Simulation summary

According to the study of a defect (r2SCAN, against HSE06's band edges), the point defect Hᵢ in Sr₂P₇I in P2₁3, cubic has a defect formation energy at mid-gap under the most favorable growth conditions of 1.43 eV and a formation energy of H_i⁺ at the VBM of 0.02 eV.

At the the study of a defect (r2SCAN, against HSE06's band edges) level, interstitial F in TiGe2O6 in P42/mnm shows a defect formation energy at mid-gap under the most favorable growth conditions of 4.06 eV and a fluorine interstitial defect formation energy relative to the pure element, with the Fermi level at midgap of 1.37 eV.

According to the study of a defect (r2SCAN, against HSE06's band edges), the point defect P_S in GaRbS₂ in C2/c, monoclinic has a defect formation energy at mid-gap under the most favorable growth conditions of 1.23 eV and an acceptor PL peak energy of 1.36 eV.

At the the study of a defect (r2SCAN+rVV10, against HSE06's band edges) level, the point defect Hᵢ in BeHgTe₂ in I-42d, tetragonal shows a defect formation energy at mid-gap under the most favorable growth conditions of 2.05 eV.

At the the study of a defect (r2SCAN+rVV10, against HSE06's band edges) level, interstitial H in SnAs in C2/m shows a defect formation energy at mid-gap under the most favorable growth conditions of 1.33 eV.

At the the study of a defect (r2SCAN, against HSE06's band edges) level, the point defect Co_Ni in Ni₃Zn₂O₈ in C2/m, monoclinic shows a defect formation energy at mid-gap under the most favorable growth conditions of 0.23 eV.

According to the study of a defect (r2SCAN+rVV10, against HSE06's band edges, with one trapped carrier's self-interaction removed), Be on Al's site in AlTeI in Pnma has a defect formation energy at mid-gap under the most favorable growth conditions of 0.65 eV and an acceptor PL peak energy of 1.73 eV.

At the the study of a defect (r2SCAN, against HSE06's band edges) level, the point defect Cr_Mg in Mg₂BaO₃ in Immm, orthorhombic shows a defect formation energy at mid-gap under the most favorable growth conditions of -0.12 eV.

At the the study of a defect (r2SCAN+rVV10, against HSE06's band edges) level, the point defect Ge_As in As₂Te₂S in R-3m, rhombohedral shows a defect formation energy at mid-gap under the most favorable growth conditions of 0.42 eV.

According to the study of a defect (r2SCAN, against HSE06's band edges), interstitial H in RbGa3O5 in P212121 has a defect formation energy at mid-gap under the most favorable growth conditions of -0.30 eV.

According to the study of a defect (r2SCAN, against HSE06's band edges), interstitial H in Sc2SeS2 in Immm has a defect formation energy at mid-gap under the most favorable growth conditions of 1.05 eV.

According to the study of a defect (r2SCAN, against HSE06's band edges), N on O's site in La2Zr2O5SeS in I4mm has a defect formation energy at mid-gap under the most favorable growth conditions of 0.77 eV.

At the the study of a defect (r2SCAN, against HSE06's band edges, with one trapped carrier's self-interaction removed) level, the point defect Na_Sr in SrBaOTe in P4/nmm, tetragonal shows a defect formation energy at mid-gap under the most favorable growth conditions of 0.48 eV.

According to the study of a defect (r2SCAN, against HSE06's band edges), interstitial H in MgGa2Te4 in I-4 has a defect formation energy at mid-gap under the most favorable growth conditions of 1.75 eV.

At the the study of a defect (r2SCAN+rVV10, against HSE06's band edges) level, interstitial H in Te17Se12 in P1 shows a defect formation energy at mid-gap under the most favorable growth conditions of 0.40 eV.

At the the study of a defect (r2SCAN, against HSE06's band edges) level, interstitial H in Ga36AsN35 in P3m1 shows a defect formation energy at mid-gap under the most favorable growth conditions of 1.80 eV.